DFT results

compound & space group & method & result \\
\hline
Nb$_{6}$Ru$_{5}$Cu & Immm & DFT-r2SCAN & unscreened plasma energy of the conduction electrons 4.32 eV; smallest principal Drude plasma energy ħω_p 4.04 eV; position of the lowest plasmon resonance 13.12 eV; percentage of solar radiation absorbed by an opaque slab 35 %; visible light transmittance of a 10 nm film 14 %; energy width ΔE of the hyperbolic window 0.00 eV \\
TaFeRu$_{2}$ & P4/mmm & DFT-r2SCAN & interband ε$_{2}$ averaged over 800–2500 nm 26 \\
Cs2Ca2Be3F12 & P213 & DFT-r2SCAN & n-type DOS effective mass 0.55 m₀; conduction band effective density of states N$_{c}$ at 300 K 1e+19 per cm³; energy separation between the two lowest conduction bands 1.06 eV; m$_{dh}$* 31 m₀; N$_{v}$ at 300 K 4.3e+21 per cm³; energy separation ΔE to the next valence band 0.00 eV \\
C$_{2}$H$_{8}$N$_{2}$S$_{2}$Zn$_{2}$ & Pbca & r²SCAN+rVV10 & ΔE$_{f}$ -0.4 eV atom⁻¹ \\
K$_{2}$CuAs & Cmcm & r²SCAN+rVV10 & K 3p orbital occupancy per atom 6.0; occupied K 3p band center relative to the valence band maximum -14.82 eV; Cu 3d orbital occupancy per atom 9.8; occupied Cu 3d band center relative to the valence band maximum -2.01 eV; As 4s orbital occupancy per atom 1.7; occupied As 4s band center relative to the valence band maximum -9.88 eV \\
Mg4RhPtSn2 & P-6m2 & DFT-r2SCAN & nearest-neighbour Pt–Sn distance 2.63 Å; nearest-neighbour Rh–Sn distance 2.63 Å; nearest-neighbour Mg–Rh distance 2.76 Å; nearest-neighbour Mg–Pt distance 2.83 Å \\
NaCuCrSe$_{3}$ & P2$_{1}$/m & DFT-HSE06 & calculated bandgap energy 0.0 eV \\
CdPb$_{2}$O$_{2}$At$_{2}$ & C2/m & DFT-HSE06 & calculated bandgap energy 2.6 eV \\